First-principles data

With BEEF-vdW, we obtain for Ca2MgTl4Al2 [P-1] (P-1-type order, 33% pairs of dissimilar atoms) (remark: doubtful: it includes the strain energy of another functional's geometry) an E_form of -0.01 eV per atom.